Compound  System  Method  Remark  Result
fluorinated m-HfO₂(1̄11) slab with 18.3 F atoms per nm² of surface  surface F atom (bonded to Hf, and to Mg of the adsorbate; 0.1 Å above the adsorbate-free surface's top heavy atom) beside intact adsorbed MgCp2, at a coverage of 0.76/nm²  r2SCAN+rVV10  the surface is metastable, as it has a lower form; partly dissociated, with a bond stretched by over 18%; a bond of the surface opens  bond distance R(F–Hf) 2.03 Å; F–Mg bond length to the adsorbate 1.92 Å
(101) facet of SiO₂ in the α-cristobalite phase capped with 4.9 F per nm²  N atom (bonded to 2 C and Sn; one of 3 alike) of intact adsorbed Sn(NMe2)4, at a coverage of 0.61/nm²  HSE06 ΔSCF on r2SCAN+rVV10 geometries  not checked against measurements  N 1s binding energy shift with respect to N bound to 2 C and one Sn in gas-phase TDMASn 0.83 eV